Relaxed structures from a DFT study of Ag on Ge's site at the 30° Shockley partial in Ge (Fd-3m)

They can include metastable forms and reference structures, such as a clean host or a free molecule. Learned potentials proposed many of the starting structures, and made any amorphous part.

The defect in the dipole's cell (AgGe575, net moment 1 μB), relaxed in r2SCAN:
576
Lattice="21.4749 -19.7064 0.976 20.3655 19.7064 -0.8394 0 0 16.0607" pbc="T T T"
Ge 12.513 9.419 -0.331
Ge 28.77 10.251 -0.284
Ge 17.225 6.142 -0.16
Ge 26.493 6.965 -0.181
Ge 19.525 9.415 -0.15
Ge 26.469 9.414 -0.196
Ge 14.851 10.237 -0.219
Ge 14.874 12.71 -0.202
Ge 17.281 3.684 -0.088
Ge 24.246 3.684 -0.066
Ge 24.189 6.138 -0.129
Ge 19.547 6.956 -0.13
Ge 21.845 10.232 -0.146
Ge 21.852 12.691 -0.121
Ge 17.214 13.519 -0.135
Ge 24.167 13.513 -0.147
Ge 17.274 15.982 -0.063
Ge 24.205 15.97 -0.083
Ge 21.944 2.859 -0.042
Ge 19.614 16.808 -0.036
Ge 19.755 -0.417 0.093
Ge 15.203 0.403 0.078
Ge 22.057 0.403 0.075
Ge 19.893 -2.872 0.199
Ge 12.938 -0.431 0.155
Ge 12.971 -2.902 0.287
Ge 26.886 -2.872 0.289
Ge 29.324 -6.96 0.44
Ge 10.747 -6.303 0.457
Ge 31.66 -6.113 0.549
Ge 10.741 -3.896 0.457
Ge 31.659 -3.624 0.498
Ge 8.409 -7.023 0.58
Ge 6.141 -2.895 0.697
Ge 34.024 -2.836 0.865
Ge 6.206 -0.41 0.871
Ge 3.951 0.428 0.963
Ge 41.263 -0.423 1.077
Ge 38.964 0.418 1.122
Ge 4.231 2.886 1.195
Ge 34.22 -0.376 1.289
Ge 6.601 3.686 1.279
Ge 6.646 6.152 1.369
Ge 34.548 3.766 1.479
Ge 34.576 6.205 1.53
Ge 8.996 6.935 1.584
Ge 32.239 3.009 1.717
Ge 29.944 7.03 1.687
Ge 29.936 9.465 1.702
Ge 11.346 10.26 1.65
Ge 9.601 -0.654 1.792
Ge 11.436 2.808 1.755
Ge 13.756 3.668 1.837
Ge 13.713 6.134 1.752
Ge 27.657 6.164 1.822
Ge 16.041 6.957 1.829
Ge 16.028 9.421 1.803
Ge 25.312 10.229 1.821
Ge 25.311 12.678 1.842
Ge 18.46 2.861 1.946
Ge 27.697 3.711 1.887
Ge 20.713 6.135 1.888
Ge 23.026 6.954 1.879
Ge 23.001 9.409 1.859
Ge 18.358 10.236 1.852
Ge 18.373 12.699 1.876
Ge 20.7 13.517 1.894
Ge 23.074 16.806 1.947
Ge 25.409 2.868 1.95
Ge 20.772 3.678 1.954
Ge 20.752 15.977 1.963
Ge 16.292 -0.42 2.139
Ge 23.232 -0.419 2.093
Ge 30.061 -0.397 2.086
Ge 11.751 0.381 2.135
Ge 18.593 0.406 2.1
Ge 25.52 0.411 2.072
Ge 18.752 -16.82 2.175
Ge 21.078 -15.99 2.158
Ge 21.132 -13.531 2.24
Ge 21.068 -3.693 2.219
Ge 16.425 -2.877 2.229
Ge 23.379 -2.874 2.23
Ge 16.519 -12.69 2.296
Ge 23.459 -12.712 2.26
Ge 16.522 -10.24 2.328
Ge 23.477 -10.25 2.297
Ge 18.834 -9.421 2.291
Ge 25.806 -9.437 2.349
Ge 18.811 -6.967 2.282
Ge 25.795 -6.973 2.333
Ge 14.174 -6.165 2.346
Ge 21.124 -6.149 2.274
Ge 14.131 -3.711 2.292
Ge 28.081 -3.686 2.341
Ge 28.123 -6.152 2.418
Ge 9.582 -3.011 2.431
Ge 30.401 -2.827 2.427
Ge 32.216 0.648 2.354
Ge 30.491 -10.285 2.518
Ge 11.893 -9.46 2.453
Ge 11.882 -7.02 2.477
Ge 32.842 -6.962 2.586
Ge 7.253 -6.216 2.607
Ge 7.276 -3.778 2.65
Ge 35.189 -6.167 2.774
Ge 35.235 -3.698 2.85
Ge 7.579 0.374 2.797
Ge 37.603 -2.897 2.931
Ge 2.826 -0.426 2.955
Ge 0.54 0.418 3.004
Ge 37.881 -0.437 3.136
Ge 35.624 0.406 3.205
Ge 7.8 2.822 3.269
Ge 35.693 2.888 3.427
Ge 10.175 6.077 3.628
Ge 33.425 7.014 3.559
Ge 10.172 3.58 3.688
Ge 31.096 3.89 3.699
Ge 31.087 6.297 3.695
Ge 12.511 6.933 3.732
Ge 12.515 9.417 3.686
Ge 28.781 10.251 3.737
Ge 26.498 6.974 3.836
Ge 26.473 9.424 3.82
Ge 14.852 10.235 3.798
Ge 14.876 12.706 3.818
Ge 14.952 2.853 3.89
Ge 28.866 2.895 3.887
Ge 17.274 3.678 3.931
Ge 17.218 6.138 3.857
Ge 24.195 6.141 3.888
Ge 19.541 6.955 3.886
Ge 19.524 9.415 3.863
Ge 21.844 10.234 3.869
Ge 21.857 12.694 3.892
Ge 17.214 13.515 3.888
Ge 24.176 13.515 3.866
Ge 24.224 15.974 3.927
Ge 21.948 2.862 3.976
Ge 24.248 3.685 3.953
Ge 17.271 15.977 3.962
Ge 19.608 16.806 3.986
Ge 19.789 -0.415 4.106
Ge 26.639 -0.413 4.118
Ge 15.08 0.401 4.128
Ge 22.083 0.407 4.096
Ge 28.904 0.424 4.067
Ge 22.216 -16.818 4.157
Ge 17.63 -15.979 4.209
Ge 24.556 -15.988 4.186
Ge 17.596 -3.696 4.238
Ge 19.898 -2.87 4.216
Ge 12.771 -0.455 4.234
Ge 17.667 -13.522 4.283
Ge 24.617 -13.527 4.271
Ge 19.983 -12.702 4.258
Ge 26.957 -12.717 4.342
Ge 19.992 -10.244 4.294
Ge 15.366 -9.422 4.346
Ge 22.312 -9.427 4.301
Ge 15.345 -6.972 4.341
Ge 22.292 -6.969 4.291
Ge 24.614 -6.155 4.323
Ge 17.651 -6.15 4.29
Ge 24.561 -3.697 4.261
Ge 12.973 -2.903 4.309
Ge 26.875 -2.863 4.308
Ge 13.066 -10.262 4.428
Ge 26.984 -10.247 4.37
Ge 29.324 -9.435 4.495
Ge 29.334 -6.951 4.451
Ge 10.7 -6.172 4.482
Ge 31.672 -6.097 4.55
Ge 10.684 -3.709 4.489
Ge 31.685 -3.602 4.494
Ge 8.403 -7.011 4.601
Ge 6.184 -2.926 4.703
Ge 6.397 -0.459 4.815
Ge 34.079 -2.858 4.857
Ge 4.093 0.408 4.925
Ge 32.312 0.643 4.928
Ge 41.242 -0.428 5.139
Ge 34.458 -0.42 5.194
Ge 38.966 0.418 5.193
Ge 4.252 2.876 5.199
Ge 6.614 3.677 5.274
Ge 6.655 6.148 5.373
Ge 34.587 3.781 5.46
Ge 34.591 6.217 5.539
Ge 32.293 2.997 5.6
Ge 9.001 6.936 5.593
Ge 29.948 7.03 5.737
Ge 29.939 9.464 5.735
Ge 11.345 10.269 5.662
Ge 11.404 2.791 5.786
Ge 13.701 6.122 5.773
Ge 27.659 6.162 5.837
Ge 16.033 6.948 5.847
Ge 16.027 9.414 5.819
Ge 25.309 10.227 5.839
Ge 13.738 3.65 5.858
Ge 27.705 3.708 5.89
Ge 20.715 6.138 5.903
Ge 23.027 6.955 5.893
Ge 22.999 9.409 5.875
Ge 18.357 10.229 5.868
Ge 18.379 12.691 5.891
Ge 25.304 12.676 5.864
Ge 20.705 13.515 5.908
Ge 30.283 -0.354 5.98
Ge 18.465 2.863 5.96
Ge 25.416 2.867 5.968
Ge 20.775 3.682 5.97
Ge 20.761 15.974 5.974
Ge 23.086 16.808 5.955
Ge 16.328 -0.421 6.11
Ge 23.232 -0.417 6.134
Ge 18.618 0.409 6.092
Ge 25.522 0.412 6.122
Ge 18.757 -16.815 6.197
Ge 21.08 -15.982 6.181
Ge 21.07 -3.69 6.237
Ge 16.429 -2.876 6.237
Ge 23.381 -2.872 6.249
Ge 21.134 -13.523 6.259
Ge 16.531 -12.681 6.307
Ge 23.46 -12.701 6.279
Ge 16.527 -10.232 6.343
Ge 23.482 -10.239 6.313
Ge 18.838 -9.417 6.308
Ge 18.813 -6.963 6.301
Ge 25.808 -6.959 6.346
Ge 21.125 -6.146 6.292
Ge 14.137 -3.713 6.314
Ge 28.109 -3.66 6.348
Ge 11.576 0.355 6.258
Ge 11.896 -9.461 6.44
Ge 25.813 -9.425 6.366
Ge 11.887 -7.025 6.441
Ge 14.179 -6.166 6.354
Ge 28.141 -6.132 6.427
Ge 30.443 -2.797 6.421
Ge 30.493 -10.283 6.531
Ge 32.838 -6.95 6.6
Ge 7.244 -6.219 6.634
Ge 9.548 -3 6.58
Ge 7.252 -3.783 6.702
Ge 35.187 -6.169 6.793
Ge 35.238 -3.703 6.873
Ge 2.902 -0.425 6.921
Ge 7.389 0.412 6.921
Ge 37.596 -2.89 6.953
Ge 0.619 0.418 6.983
Ge 37.794 -0.421 7.183
Ge 9.527 -0.647 7.254
Ge 35.515 0.453 7.252
Ge 7.762 2.844 7.303
Ge 35.669 2.92 7.447
Ge 10.165 6.083 7.647
Ge 33.434 7.016 7.572
Ge 10.152 3.588 7.709
Ge 31.159 3.726 7.682
Ge 31.136 6.181 7.69
Ge 12.504 6.937 7.748
Ge 12.511 9.422 7.7
Ge 26.471 9.413 7.835
Ge 14.852 10.231 7.813
Ge 28.771 10.254 7.752
Ge 14.879 12.701 7.831
Ge 14.965 2.852 7.902
Ge 28.879 2.899 7.89
Ge 17.279 3.686 7.945
Ge 17.224 6.144 7.873
Ge 24.191 6.139 7.904
Ge 19.545 6.959 7.903
Ge 26.495 6.963 7.851
Ge 19.524 9.417 7.882
Ge 21.844 10.234 7.887
Ge 21.85 12.693 7.912
Ge 17.219 13.513 7.898
Ge 24.166 13.515 7.886
Ge 24.203 15.971 7.949
Ge 29.104 0.454 8.017
Ge 21.948 2.86 7.992
Ge 24.251 3.684 7.968
Ge 17.282 15.974 7.97
Ge 19.622 16.807 7.997
Ge 19.762 -0.414 8.135
Ge 26.792 -0.404 8.097
Ge 15.199 0.404 8.111
Ge 22.066 0.405 8.125
Ge 22.233 -16.817 8.167
Ge 17.623 -15.979 8.227
Ge 24.571 -15.989 8.192
Ge 19.895 -2.869 8.232
Ge 12.934 -0.431 8.187
Ge 17.665 -13.52 8.3
Ge 24.625 -13.527 8.28
Ge 19.983 -12.7 8.276
Ge 19.997 -10.241 8.31
Ge 22.317 -9.422 8.318
Ge 22.303 -6.962 8.305
Ge 17.643 -6.146 8.307
Ge 24.626 -6.145 8.337
Ge 17.591 -3.691 8.255
Ge 24.581 -3.685 8.274
Ge 12.97 -2.902 8.318
Ge 26.905 -2.859 8.32
Ge 26.966 -12.723 8.351
Ge 13.052 -10.243 8.443
Ge 26.988 -10.25 8.383
Ge 15.362 -9.425 8.362
Ge 15.336 -6.974 8.359
Ge 29.325 -9.433 8.508
Ge 29.333 -6.948 8.465
Ge 10.746 -6.302 8.488
Ge 10.74 -3.895 8.488
Ge 31.675 -3.588 8.513
Ge 8.409 -7.021 8.614
Ge 31.667 -6.087 8.567
Ge 6.139 -2.893 8.729
Ge 34.063 -2.855 8.872
Ge 6.2 -0.408 8.904
Ge 3.944 0.429 8.997
Ge 41.309 -0.427 9.118
Ge 34.38 -0.413 9.239
Ge 39.031 0.417 9.163
Ge 4.23 2.886 9.227
Ge 6.6 3.686 9.31
Ge 6.646 6.154 9.399
Ge 34.574 3.777 9.5
Ge 34.593 6.213 9.557
Ge 8.995 6.938 9.614
Ge 32.277 3.006 9.717
Ge 29.962 7.007 9.708
Ge 29.944 9.448 9.729
Ge 11.343 10.271 9.679
Ge 9.597 -0.653 9.822
Ge 11.434 2.809 9.786
Ge 13.711 6.135 9.782
Ge 27.67 6.154 9.846
Ge 16.027 9.423 9.837
Ge 13.754 3.669 9.867
Ge 27.722 3.7 9.91
Ge 20.714 6.136 9.92
Ge 16.039 6.958 9.863
Ge 23.026 6.955 9.91
Ge 23.001 9.409 9.891
Ge 18.356 10.237 9.885
Ge 25.313 10.228 9.852
Ge 18.372 12.699 9.912
Ge 25.312 12.678 9.873
Ge 20.698 13.517 9.929
Ge 18.461 2.862 9.977
Ge 25.431 2.865 9.976
Ge 20.773 3.68 9.984
Ge 20.75 15.976 10
Ge 23.073 16.807 9.982
Ge 23.293 -0.411 10.126
Ge 30.202 -0.358 10.112
Ge 18.59 0.407 10.133
Ge 25.608 0.412 10.104
Ge 18.763 -16.817 10.208
Ge 21.085 -15.986 10.192
Ge 21.078 -3.685 10.248
Ge 16.29 -0.42 10.171
Ge 11.747 0.382 10.166
Ge 32.418 0.638 10.214
Ge 21.138 -13.526 10.272
Ge 16.532 -12.681 10.326
Ge 23.464 -12.707 10.292
Ge 23.483 -10.244 10.327
Ge 18.84 -9.415 10.321
Ge 18.818 -6.96 10.311
Ge 21.132 -6.142 10.304
Ge 14.13 -3.711 10.323
Ge 16.424 -2.876 10.26
Ge 23.394 -2.867 10.258
Ge 16.53 -10.232 10.357
Ge 25.812 -9.43 10.379
Ge 25.806 -6.964 10.361
Ge 14.174 -6.166 10.376
Ge 28.136 -6.141 10.445
Ge 28.113 -3.672 10.368
Ge 30.491 -10.281 10.547
Ge 11.896 -9.461 10.483
Ge 11.882 -7.021 10.508
Ge 9.581 -3.01 10.462
Ge 30.438 -2.805 10.464
Ge 32.835 -6.946 10.616
Ge 7.253 -6.216 10.64
Ge 7.275 -3.777 10.682
Ge 35.188 -6.172 10.803
Ge 7.575 0.375 10.828
Ge 35.239 -3.706 10.875
Ge 37.61 -2.898 10.96
Ge 2.83 -0.426 10.999
Ge 0.545 0.415 11.055
Ge 37.929 -0.444 11.165
Ge 35.673 0.391 11.206
Ge 7.799 2.823 11.3
Ge 35.682 2.874 11.458
Ge 33.43 7.007 11.588
Ge 10.171 3.581 11.718
Ge 31.126 3.847 11.739
Ge 10.174 6.078 11.658
Ge 31.103 6.267 11.72
Ge 12.512 9.422 11.715
Ge 12.509 6.936 11.761
Ge 26.477 9.418 11.848
Ge 14.848 10.24 11.832
Ge 28.787 10.239 11.763
Ge 14.95 2.853 11.919
Ge 28.882 2.894 11.918
Ge 17.218 6.139 11.888
Ge 24.201 6.138 11.914
Ge 19.541 6.955 11.917
Ge 26.506 6.967 11.86
Ge 19.524 9.415 11.895
Ge 21.844 10.234 11.9
Ge 14.868 12.714 11.855
Ge 21.857 12.694 11.924
Ge 17.209 13.517 11.922
Ge 24.176 13.514 11.897
Ge 21.956 2.862 12.002
Ge 17.273 3.678 11.961
Ge 24.259 3.682 11.977
Ge 17.261 15.979 11.999
Ge 24.224 15.973 11.959
Ge 19.6 16.806 12.021
Ge 19.8 -0.414 12.129
Ge 22.1 0.407 12.111
Ge 22.217 -16.819 12.192
Ge 17.62 -15.984 12.24
Ge 24.557 -15.989 12.22
Ge 19.901 -2.87 12.243
Ge 26.752 -0.407 12.162
Ge 15.076 0.4 12.157
Ge 29.064 0.439 12.169
Ge 17.668 -13.525 12.315
Ge 24.617 -13.528 12.303
Ge 19.984 -12.703 12.289
Ge 19.994 -10.242 12.325
Ge 22.315 -9.424 12.331
Ge 22.299 -6.963 12.32
Ge 17.652 -6.15 12.32
Ge 17.598 -3.696 12.267
Ge 24.577 -3.686 12.288
Ge 12.972 -2.904 12.34
Ge 26.903 -2.863 12.339
Ge 12.768 -0.456 12.264
Ge 26.957 -12.718 12.373
Ge 26.983 -10.249 12.401
Ge 15.367 -9.424 12.376
Ge 15.346 -6.973 12.371
Ge 24.623 -6.149 12.353
Ge 13.067 -10.266 12.458
Ge 29.322 -9.438 12.526
Ge 29.327 -6.956 12.482
Ge 10.7 -6.174 12.512
Ge 10.684 -3.71 12.52
Ge 8.405 -7.02 12.629
Ge 31.659 -6.097 12.589
Ge 31.667 -3.603 12.551
Ge 6.184 -2.925 12.735
Ag 32.089 0.544 12.749
Ge 34.058 -2.87 12.871
Ge 6.399 -0.459 12.85
Ge 4.097 0.407 12.964
Ge 34.361 -0.417 13.099
Ge 41.226 -0.429 13.189
Ge 38.939 0.414 13.247
Ge 4.253 2.876 13.231
Ge 6.614 3.677 13.306
Ge 6.655 6.147 13.404
Ge 34.525 3.739 13.49
Ge 34.576 6.192 13.569
Ge 9.001 6.935 13.624
Ge 32.232 2.921 13.693
Ge 11.343 10.265 13.695
Ge 11.404 2.791 13.815
Ge 13.7 6.123 13.801
Ge 29.955 7.01 13.762
Ge 16.025 9.415 13.85
Ge 29.942 9.45 13.762
Ge 13.738 3.65 13.887
Ge 27.71 3.705 13.922
Ge 20.716 6.136 13.931
Ge 27.66 6.158 13.868
Ge 16.032 6.949 13.878
Ge 23.029 6.953 13.919
Ge 23.001 9.407 13.903
Ge 18.356 10.23 13.899
Ge 25.311 10.224 13.866
Ge 18.377 12.692 13.922
Ge 25.306 12.674 13.893
Ge 20.703 13.515 13.939
Ge 18.465 2.862 13.987
Ge 25.419 2.868 13.997
Ge 20.776 3.68 13.995
Ge 20.758 15.975 14.006
Ge 23.084 16.807 13.986
Ge 16.328 -0.422 14.135
Ge 23.242 -0.419 14.147
Ge 18.618 0.408 14.112
Ge 25.54 0.411 14.129
Ge 18.745 -16.818 14.229
Ge 21.072 -15.986 14.213
Ge 21.129 -13.527 14.29
Ge 16.519 -12.695 14.337
Ge 23.455 -12.706 14.31
Ge 23.477 -10.245 14.343
Ge 18.834 -9.423 14.338
Ge 18.811 -6.966 14.33
Ge 21.125 -6.149 14.321
Ge 14.136 -3.715 14.343
Ge 21.07 -3.691 14.264
Ge 16.429 -2.878 14.266
Ge 23.384 -2.874 14.274
Ge 30.335 -0.352 14.263
Ge 11.577 0.355 14.288
Ge 16.521 -10.241 14.373
Ge 25.808 -9.434 14.396
Ge 25.8 -6.969 14.378
Ge 14.179 -6.169 14.383
Ge 28.101 -3.681 14.384
Ge 11.895 -9.466 14.47
Ge 11.886 -7.028 14.471
Ge 28.131 -6.151 14.462
Ge 30.428 -2.814 14.502
Ge 30.491 -10.285 14.562
Ge 32.829 -6.955 14.633
Ge 9.549 -3 14.61
Ge 7.246 -6.223 14.66
Ge 7.254 -3.786 14.73
Ge 35.17 -6.154 14.827
Ge 35.212 -3.675 14.916
Ge 37.572 -2.884 14.986
Ge 2.898 -0.426 14.956
Ge 0.611 0.416 15.022
Ge 7.395 0.412 14.951
Ge 37.669 -0.408 15.201
Ge 9.532 -0.648 15.285
Ge 35.323 0.456 15.275
Ge 7.765 2.845 15.334
Ge 35.631 2.912 15.48
Ge 33.422 7.005 15.602
Ge 10.154 3.588 15.74
Ge 31.134 3.731 15.735
Ge 10.166 6.082 15.678
Ge 31.118 6.188 15.744
Ge 12.505 6.935 15.778
Ge 14.966 2.852 15.931
Ge 28.854 2.9 15.942
Ge 28.98 0.444 16.1
Ge 22.23 -16.818 16.197
Ge 24.569 -15.991 16.223
Ge 26.701 -0.42 16.152
Ge 17.598 -15.992 16.257
Ge 17.653 -13.531 16.331
Ge 24.622 -13.53 16.31
Ge 19.973 -12.708 16.306
Ge 19.989 -10.249 16.341
Ge 22.31 -9.43 16.348
Ge 22.294 -6.97 16.336
Ge 17.641 -6.15 16.337
Ge 17.589 -3.693 16.284
Ge 24.564 -3.695 16.304
Ge 26.963 -12.727 16.382
Ge 26.983 -10.256 16.415
Ge 15.359 -9.431 16.393
Ge 15.334 -6.978 16.389
Ge 24.616 -6.155 16.368
Ge 13.048 -10.25 16.474
Ge 29.321 -9.443 16.541
